Task: estimate the PBEsol on rescaled r2SCAN geometries result for the point defect O(i) in titanium carbide (TiC) (space group Fm-3m, No. 225) (host C forced off its site and replaced there by O, exposed to 1 bar H2O + 1 bar H2, compound formation suppressed) (remark: not checked against measurements).
Answer: common logarithm of the equilibrium O-to-host atom ratio in solid solution at 100 °C -17.2, common logarithm of the equilibrium O-to-host atom ratio in solid solution at 400 °C -10.1 and common logarithm of the equilibrium O-to-host atom ratio in solid solution at 800 °C -6.7

Q: What does LAK ΔSCF on r2SCAN geometries give for an In atom (neighbours O at 2.11, 2.16, 2.16, 2.20, 2.20 and 2.24 Å; nearest metal In at 3.17 Å; 2.71 Å from the defect) at interstitial H (charge +1; as a hydroxyl; nearest metals In at 2.5 Å, In at 2.7 Å, In at 2.9 Å, In at 3.0 Å and In at 3.1 Å) in amorphous In-Ga oxide (In:Ga = 3:1) (remark: not checked against measurements; a learned potential made the glass; without the cell's charged background, about 0.2 eV higher per unit of positive charge)?
A: The In 3d chemical shift in binding energy, referenced to the average of all In sites in the defect-free film is 0.38 eV.

Task: estimate the DFT-HSE06 result for the Al(Si)–O(C) complex in 4H-silicon carbide (space group P6_3mc, No. 186) (4H, charge state 0, S = 1/2, hexagonal C and quasi-cubic Si sites, approximately C1 symmetry).
Answer: total aluminum spin population 0.02 electrons, total carbon spin population 0.20 electrons, total oxygen spin population 0.11 electrons and total silicon spin population 0.67 electrons

Q: What does HSE06-D3//r2SCAN+rVV10 give for NH2 adsorbed on Ge(100)-(2×1), with one SH and one H on each dimer, and every SH on the same side of the row (coverage 0.78 per nm², intact) (remark: not checked against measurements; at best metastable, as a reacted form is lower in r2SCAN+rVV10; a bond of the surface opens)?
A: The adsorbate binding energy Eb (more negative = stronger binding) is -1.58 eV.

Task: estimate the r2SCAN-D4/SMD//B3LYP-D4 with no outer waters result for the equilibrium between [Cr(SO4)(H2O)5]⁺ + SO4²⁻ and [Cr(SO4)2(H2O)4]⁻ + H2O in water (ligand, in any protonation state: sulfate) (remark: the same calculation in ωB97M-V/SMD missed its lab check; the method's mean absolute error on like measurements is 10.1 log units).
Answer: log10 K_assoc at T = 25 °C 16.1

Task: estimate the r2SCAN on HSE06 geometries result for F on O's site next to Ge on La's site in hexagonal La2O3 (space group P-3m1) (charge -1, spin 1/2, on the O site with 4 La at a mean 2.39 Å, about C1 symmetry, nucleus: F with 3 La at 2.45 to 2.50 Å and 2 O at 2.79 to 2.80 Å, part of the defect, 3.21 Å from the atom with the most spin) (remark: this charge is never the stable one).
Answer: site spin magnetisation (Voronoi-cell integration) 0.005 electrons

Task: estimate the PBE0-D3(BJ)//ωB97X-D3(BJ) result for an intermediate minimum on the potential energy surface for the gas-phase ligand exchange Ti(CH3)Br3 + Al(CH3)3 → Ti(CH3)2Br2 + Al(CH3)2Br (singlet state, old and new bonds both present) (remark: not checked against measurements).
Answer: relative enthalpy at 298 K (vs. separated reactants) -32.4 kJ/mol

Task: estimate the DFT-HSE06 result for the Cu(Zn)–S(O) complex in wurtzite zinc oxide (charge +2, spin 1/2, about C1 symmetry, nucleus: O with 1 Cu at 1.82 Å and 3 Zn at 1.97 to 2.03 Å, 1.82 Å from the atom with the most spin, mean of 2 alike).
Answer: smallest-magnitude principal value of the ¹⁷O hyperfine tensor -4.20 MHz, ¹⁷O HFC principal value Aii (second largest in magnitude) -4.74 MHz, ¹⁷O A-tensor eigenvalue of largest magnitude -49.0 MHz and core-polarization contribution to the ¹⁷O isotropic hyperfine coupling constant 11.8 MHz

Q: What does DFT-PBEsol give for O diffusion along the coincidence interface of Ru(0001) with β-Si3N4(0001) (domain-matched at 25:3 surface unit cells, 30° twist, Si3N4 carrying strains of 2.6% and 2.6%) (remark: the same calculation in r2SCAN missed its lab check; an idealized interface)?
A: The E(substitutional O) − E(most stable O state there) is 0.21 eV and the relative stability of the O interstitial (energy above the lowest-energy O state there) is 0.00 eV.

Task: estimate the rev-vdW-DF2//r2SCAN+rVV10 result for the reaction O-H* + SiMe3(OMe) → O-SiMe3* + MeOH (first ligand exchange) on hydroxylated α-Al2O3 substrate, (0001) face, bridging OH site density 15.3 nm⁻² (lateral cell area of 1.37 nm²) (remark: r2SCAN+rVV10 missed its lab check on barriers; the path ends above the lowest product, and the step's own rise may be far lower).
Answer: overall activation energy, largest rise from any state to a later one, with desorption included 2.15 eV

Q: What does r2SCAN+rVV10 give for a surface W atom (bonded to H and 10 W; level with the adsorbate-free surface's top heavy atom; one of 2 alike) beside intact adsorbed Sn(NMe2)4 on uncovered (110) face of tungsten (adsorbate coverage of 0.88 per nm²) (remark: at best metastable, as a reacted form is lower)?
A: The d(W–H) is 2.15 Å, the lower end of the W–W bond-length range is 2.68 Å and the longest W–W bond length is 3.22 Å.

Q: What does HSE06 on r2SCAN+rVV10 geometries give for a free-standing (010) film of 6 cation layers cut from non-polar orthorhombic (Pbcn) ZrO2 (indexed on a 5.0 × 5.6 × 5.2 Å cell, with 2 H2O taken up on each face per 26 Å² cell) (remark: not checked against measurements; the Pbcn crystal isn't quite a minimum; it may have no barrier to the lower form; sensitive to the arrangement of H; only metastable; the k-mesh can miss a band edge)?
A: The electron affinity (EA) based on the bulk conduction band edge, averaged over the top and bottom surfaces is 0.80 eV.

Q: What does DFT-HSE06 give for the Ca(Ga)–Cl(O) complex in β-gallium(III) oxide (charge +1, spin 1/2, on the O site with 3 Ga at a mean 1.91 Å and the Ga site with 6 O at a mean 2.00 Å, about C1 symmetry, nucleus: O with 3 Ga at 1.86 to 1.96 Å, 2.71 Å from the atom with the most spin)?
A: The integrated p spin density inside the atomic PAW sphere is 0.043 electrons.

Task: estimate the optB88-vdW//rev-vdW-DF2 result for CH2OH adsorbed on the MeCp-precovered Ir(211) surface (1.6 MeCp/nm²) (lateral cell area: 1.82 nm²) (remark: the same calculation in rev-vdW-DF2 missed its lab check on clean surfaces).
Answer: formation energy relative to CH4(g), H2O(g) and H2(g) 0.47 eV

Q: What does ωB97X-D3(BJ) give for the reactant complex of the gas-phase protolysis Rh(Me-amd)(CO)2 + HBr → RhBr(CO)2 + HMe-amd (singlet; HMe-amd: N,N'-dimethylacetamidine, Me-amd: N,N'-dimethylacetamidinate)?
A: The r_H–N (bond formed during the reaction) is 2.86 Å and the Mayer bond order of the new H–N bond made by the reaction is 0.00.

Task: estimate the rev-vdW-DF2//r2SCAN+rVV10 result for the reaction Hf(acnac)2* + F* + Hacnac(g) → Hf(acnac)3* + HF(g) (acnac = 4-iminopent-2-en-2-olate) at a top Hf atom (originally bonded to 6 F) on HfF4 (100) (A = 1.52 nm² per surface cell) (remark: not checked against measurements; a state may be metastable).
Answer: reaction energy of the ligand's uptake 1.17 eV

Q: What does HSE06 on r2SCAN geometries give for interstitial Ge in Si-rich a-SiN:H (13 at.% H) (charge 0 e, most stable site in each amorphous cell, cell-averaged) (remark: not checked against measurements; the glass is a bond-switching model)?
A: The E_sol (ref. free Ge atom) is -2.63 eV.

Task: estimate the RPBE on r2SCAN+rVV10 geometries result for one Ca adatom on free-standing monolayer 1H-MoS2 with three vacant S columns around one ring (remark: the same calculation in r2SCAN+rVV10 missed its lab check; a lower state that displaces an atom of the sheet isn't counted).
Answer: E_sheet + E_free atom − E_sheet+atom at the most stable site 3.93 eV and energy change from an adatom on the pristine sheet to the most stable site -3.18 eV

Q: What does rev-vdW-DF2 on r2SCAN+rVV10 geometries give for the reaction Si-N + H2 → Si-H + H-N of one molecule with one Si-N bond in hydrogenated amorphous silicon carbonitride (a-SiCN:H, 21 at.% H, Si46N32C26H28 cell) (at one Si–N bond (1.87 Å) chosen for its low-lying transition state, where the attacked Si has 3 N and 1 C neighbors and the leaving N has 3 Si, at 108° and 133° to the bond) (remark: not checked against measurements; the glass is a bond-switching model; this glass's gap and easiest reactions may be those of defects)?
A: The energy of the molecular precursor state relative to the gas-phase molecule plus the empty glass is 1.11 eV.

Q: What does HSE06 ΔSCF on r2SCAN geometries give for Mg on Hf's site next to Sc on Hf's site in HfZrO4 (space group Pc) (polar orthorhombic phase, Hf and Zr in alternate (001) planes, charge -1, atom: O with 1 O at 1.50 Å, 1 Sc at 2.17 Å, 1 Mg at 2.29 Å and 2 Zr at 2.31 to 2.85 Å, 2.2 Å from the defect) (remark: such values missed their lab check)?
A: The O 1s XPS chemical shift vs. the equivalent site in the defect-free crystal is 2.18 eV and the O 1s BE shift referenced to the mean over O sites in the pristine host is 1.94 eV.

Task: estimate the HSE06-D3(BJ)//r2SCAN+rVV10 result for the ligand transfer F* + In(CH3)3 → CH3* + InF(CH3)2, which hands CH3 to a top Hf atom (originally bonded to 6 F) on non-crystalline HfF4 (A = 1.39 nm² per surface cell) (remark: not checked against measurements; one site of one small amorphous model).
Answer: adsorption energy before reaction (negative if bound) -1.15 eV, ΔE (separated reactants → separated products) 1.00 eV, reaction energy before product desorption, relative to the separated reactants -1.26 eV and ΔE_des of the gaseous product 2.26 eV

Q: What does DFT-r2SCAN give for C migration by the vacancy mechanism in BN (space group F-43m) (path: the lowest for long-range travel, on N's site, paired with a vacancy of N, charge 0) (remark: a rival form or path lies close; not checked against measurements)?
A: The activation energy for migration under hydrostatic strain, volume change -1.5% is 7.463 eV, the activation energy for migration under hydrostatic strain, volume change +1.5% is 7.148 eV, the lowest migration barrier over all orientations under -2% biaxial strain in the (001) plane is 6.933 eV, the lowest migration barrier over all orientations under +2% biaxial strain in the (001) plane is 6.645 eV, the Em under [110] uniaxial stress at -1% strain (most favourable orientation) is 7.142 eV and the Em under [110] uniaxial stress at +1% strain (most favourable orientation) is 7.096 eV.

Q: What does PBEsol on rescaled r2SCAN geometries give for the point defect B(i) in tungsten carbide (WC) (space group P-6m2, No. 187) (p(B2H6) = p(H2) = 1 bar, assuming no compound formation) (remark: not checked against measurements; beyond the dilute limit, so only a formal value)?
A: The common logarithm of the equilibrium B-to-host atom ratio in solid solution at 400 °C is 0.1 and the common logarithm of the equilibrium B-to-host atom ratio in solid solution at 800 °C is 1.9.

Task: estimate the RPBE-D3(0) on r2SCAN+rVV10 geometries result for an isolated C atom on unsupported monolayer WS2 (1H phase) with one upper-surface S vacancy (remark: r2SCAN+rVV10 missed the one such barrier measured; bonds of the sheet break open; partly strain, at r2SCAN+rVV10's lattice constant).
Answer: energy at the highest point of the path through the sheet, relative to an adatom on the pristine sheet 0.05 eV

Q: What does DFT-HSE06 give for the C(O)–W(Hf) complex in monoclinic hafnia (charge -2, spin 1, on the O site with 4 Hf at a mean 2.20 Å, about C1 symmetry, nucleus: C with 1 W at 2.04 Å and 3 Hf at 2.10 to 2.17 Å, part of the defect, 2.04 Å from the atom with the most spin)?
A: The smallest-magnitude principal component of the carbon-13 HFC tensor is -9.31 MHz, the A(¹³C) principal value (second largest in magnitude) is -10.3 MHz, the ¹³C hyperfine tensor eigenvalue with the largest absolute value is -14.9 MHz and the core polarisation term of the ¹³C isotropic HFCC is -1.85 MHz.

Q: What does HSE06-D3(BJ)//r2SCAN+rVV10 give for the ligand transfer O* + TaF5 → O-TaF4* + F*, which hands F to a top Mg atom (originally bonded to 5 O) on bare MgO(100) (1.41 nm² cell) (remark: not checked against measurements; a halogen has also taken the site of a surface O)?
A: The reaction energy relative to the separated reactants, at the most favorable site found is -4.15 eV.

Q: What does DFT-PBEsol give for Na-substituted SrHfO3 perovskite (2 Na replacing Sr, 1 O vacancy, 8-f.u. cell) (min-energy config. found, stress = 0, SG Pm, axes apc ≤ bpc ≤ cpc) (remark: not checked against measurements; includes local shifts around the defects)?
A: The mean polar off-centring of hafnium along the a axis is 0.021 Å, the average b-axis polar displacement of hafnium atoms is 0.007 Å, the mean polar displacement Δ_Hf along c is 0.000 Å and the ionic polarisation using formal charges is 5.2 μC/cm2.

Q: What does DFT-r2SCAN give for vanadium (V, which isn't a vacancy) on Hf's site in HfSiO4 (space group I41/amd) (net spin 2 μB at charge -1 and 3 μB at charge -2)?
A: The ΔQ in the one-dimensional configuration coordinate diagram (-1/-2) is 2.41 amu^½ Å and the maximum displacement of any atom between the q = -1 and q = -2 geometries is 0.28 Å.

Task: estimate the r2SCAN+rVV10 result for EtSH adsorbed on Pt(111), with a quarter layer of O in fcc hollows (2×2) (adsorbed without dissociation, 0.94/nm²).
Answer: shortest S_ads–Pt_surf bond distance 2.31 Å, shortest S-H···O hydrogen bond length, from adsorbate H to acceptor O 2.27 Å and largest-magnitude change in S-C bond length on adsorption (signed) 0.011 Å

Task: estimate the r2SCAN with HSE06 band edges + a polaron self-interaction correction result for the point defect Ge(P) in GaAl3P4 (space group P-43m, No. 215) (alloy with ordered site occupancies, growth conditions best suited to forming the defect, μ_Ge − μ_Ge(elemental) = 0 eV, μ_P − μ_P(elemental) = -1.05 eV) (remark: not checked against measurements).
Answer: formation energy at the VBM for charge state 0 1.51 eV

Task: estimate the rev-vdW-DF2 result for the reaction Hf(N(CH3)2)3Cp(NH)* → Hf(N(CH3)2)3(Cp)* + NH* on Hf/N-terminated HfN(100) (remark: a much lower path may exist).
Answer: stretched Hf-N bond length in the TS geometry (bond breaking) 3.20 Å, TS imaginary mode frequency with a frozen slab (absolute value) 81 cm⁻¹, net Bader charge on the adsorbate in the activated complex -1.43 e and ZPE(TS) − ZPE(reactant state) -0.03 eV

Task: estimate the transition-state theory with Eckart tunneling on CCSD(T)//ωB97X-D3(BJ) result for the gas-phase protolysis SiH2I2 + H2O2 → SiHI2OOH + H2 (remark: the same calculation in ωB97M-V missed its lab check on rates; its basis overbinds saddles with such heavy atoms, so the barrier is probably too low).
Answer: log10 of the high-pressure-limit rate constant (cm³ molecule⁻¹ s⁻¹) at 100 °C -33.6, log10 of the high-pressure-limit rate constant (cm³ molecule⁻¹ s⁻¹) at 200 °C -29.7, log10 of the high-pressure-limit rate constant (cm³ molecule⁻¹ s⁻¹) at 300 °C -27.0 and log10 of the high-pressure-limit rate constant (cm³ molecule⁻¹ s⁻¹) at 400 °C -25.0